First-principles data

1. Pd(100)|MgO|MgO|NiO at +1.5% strain: VASP (PBE+U) work function 4.05 eV, ordering energy 62.2 meV, film's stress -11.7 N/m, work of separation 0.781 J/m²